DFT results

| Compound | Space group | Case | Theory | Remark | Vacancy–solute binding energy, positive for attraction [eV] |
|---|---|---|---|---|---|
| tetragonal Al3Ru2 | I4/mmm | iron diffusion by exchange with a vacancy, on Al's site, paired with a vacancy of Al | RPBE on r²SCAN geometries | not checked against measurements | 0.13 |